Simulation summary

We ran RPBE on a (001)-oriented surface of orthorhombic barium disulfide (BaS2) (Cmcm, No. 63) (6.0-Å-thick slab) (remark: doubtful: it includes the strain energy of another functional's geometry) and found that its surface energy σ is 0.21 J/m2.
When a (010)-oriented surface of orthorhombic Ta2W3 (Fmmm, No. 69) (9.1-Å-thick slab) is calculated with PBE (remark: doubtful: it includes the strain energy of another functional's geometry), the surface energy σ is 2.81 J/m2.
When a (110)-oriented surface of L10 NiPd (7.5-Å-thick slab) is calculated with PET-OMat-S (machine-learned potential), the surface energy σ is 1.77 J/m2.
When a (110)-oriented surface of monoclinic K2MgMnF6 (C2/m, No. 12) (12.4-Å-thick slab) is calculated with PET-OMat-S (machine-learned potential) (remark: doubtful: the cells may differ in a second way, such as a distortion that only some of them made, so their differences needn't come from the stated change), the surface energy σ is 0.34 J/m2.
We ran PBEsol on a (010)-oriented surface of fergusonite yttrium niobate (16.4-Å-thick slab) and found that its surface energy σ is 1.30 J/m2.
When a (111)-oriented surface of cuprite (cuprous oxide) (4.9-Å-thick slab) is calculated with MACE-MPA-0 (machine-learned potential), the surface energy σ is 0.76 J/m2.
We ran LAK on a (001)-oriented surface of galena (lead sulfide) (Fm-3m, No. 225) (5.9-Å-thick slab) (remark: doubtful: it includes the strain energy of another functional's geometry) and found that its surface energy σ is 0.14 J/m2.
When the (001) surface of TiPtSi (Pnma) (18.3 Å film) is calculated with PET-MAD-S 1.6+D3(BJ) (machine-learned potential), the surface energy σ is 2.85 J/m2.
We ran PET-OMat-S (machine-learned potential) on a (10-10)-oriented surface of wurtzite aluminum antimonide (P63mc, No. 186) (3.8-Å-thick slab) and found that its surface energy σ is 0.42 J/m2.
When a (110)-oriented surface of rock-salt sodium hydride (6.8-Å-thick slab) is calculated with revPBE, the surface energy σ is 0.38 J/m2.
We ran PET-MAD-S 1.6 (machine-learned potential) on a (110)-oriented surface of rock-salt zirconium carbide (9.9-Å-thick slab) and found that its surface energy σ is 3.46 J/m2. As measured, ZrC (Fm-3m) has a mean surface energy of 0.9 J/m².
We ran vdW-DF on a (11-20)-oriented surface of rhombohedral sodium yttrium fluoride (NaYF4) (R-3m, No. 166) (3.8-Å-thick slab) and found that its surface energy σ is 0.48 J/m2.